First-principles data

At the rev-vdW-DF2 level, the reaction TiI4* + SiCl3* → TiI3* + SiCl3I* on Si-terminated C49-TiSi2(021) (axes a < c < b) (remark: close to its periodic image, so may depend on the cell's size; further bonds break past the saddle) shows a dTS(Ti-I), breaking bond of 3.08 Å, a dTS(I-Si), forming bond of 2.66 Å, a magnitude of the imaginary frequency at the transition state in the rigid-slab approximation of 68 cm⁻¹, a net adsorbate charge at the transition state from Bader analysis of -0.75 e and a ZPE correction to the forward barrier of -0.03 eV.